Au4In (I4/m), (100) surface, 13.2 Å film | DFT (r2SCAN) (remark: doubtful: the cells may differ in a second way, such as a distortion that only some of them made, so their differences needn't come from the stated change) | electron work function 4.55 eV
BaAu2 (I41/amd), (110) surface, 4.7 Å film | vdW-DF | electron work function 2.22 eV
trigonal AgCu₂ (P3̄m1), (112̄0) face, 5.4-Å-thick slab | DFT (r2SCAN) | electron work function 4.22 eV
trigonal BaZrPd₂Sb₂ (P3̄m1), (112̄0) face, 6.8-Å-thick slab | WC | electron work function 3.35 eV
perovskite LaVO₃ (Pnma), (100) face, 8.2-Å-thick slab | EV93 (remark: not the ground state) | electron work function 2.73 eV
hexagonal Zr₃Au₃Cu₂ (P6̄2m), (101̄0) face, 11.9-Å-thick slab | hybrid DFT (HSE06) | electron work function 4.31 eV
CaPtZnAl2 (I4mm), (100) surface, 12.4 Å film | DFT-PBEsol | electron work function 3.97 eV
Ni₄S, thin (001)-oriented layer, ca. 10 Å thick, outermost nickel exchanged for palladium | DFT-PBEsol | electron work function 4.61 eV
cubic MgRuIrGe (F4̄3m), (110) face, 4.3-Å-thick slab | DFT (r2SCAN) | electron work function 4.25 eV
orthorhombic CaYZn₄ (Immm), (100) face, 6.6-Å-thick slab | r2SCAN+SOC | electron work function 3.34 eV
Ba5Sr4 (I4/mmm), (100) surface, 14.3 Å film | DFT-PBEsol | electron work function 2.42 eV
Hf₂TaSi₂, thin (100)-oriented layer, film thickness ~14 Å, plane indexed on the ordered lattice | DFT-PBEsol | electron work function 4.04 eV
SrRh2Ga2 (P4/nmm), (100) surface, 4.3 Å film | optB88-vdW | electron work function 3.32 eV
orthorhombic Fe₅Co₆Al (Immm), (001) face, 11.9-Å-thick slab | hybrid DFT (HSE06) | electron work function 4.90 eV
tetragonal NbRhAu (I4mm), (110) face, 7.1-Å-thick slab | HISS | electron work function 4.95 eV
trigonal Ni₂CuAl₂ (P3m1), (112̄0) face, 5.9-Å-thick slab | hybrid DFT (HSE06) | electron work function 4.53 eV
WSnF5 (C2/c), (100) surface, 8.4 Å film | TASK | electron work function 3.75 eV
hexagonal SrPdP (P6̄m2), (112̄0) face, 8.2-Å-thick slab | DFT-PBEsol | electron work function 3.47 eV
monoclinic CrP₄ (C2/c), (001) face, 10.6-Å-thick slab | DFT (r2SCAN) (remark: doubtful) | electron work function 4.92 eV
CaMgPt2Al, (100) film, about 10 Å thick, with Ga for the outermost Al | hybrid DFT (HSE06) | electron work function 3.66 eV
HfTaCN (P3m1), (11-20) surface, 4.6 Å film | DFT (r2SCAN) | electron work function 3.95 eV
Ti2Rh3Cu (P-3m1), (10-10) surface, 11.1 Å film | r2SCAN+SOC | electron work function 4.07 eV
monoclinic Ba₅Mg (C2/m), (100) face, 6.8-Å-thick slab | DFT-PBEsol | electron work function 2.49 eV
PtSe₂, Cl_Se in a sheet, doped with 7.14% chlorine | hybrid DFT (HSE06) (remark: doubtful) | electron work function 4.50 eV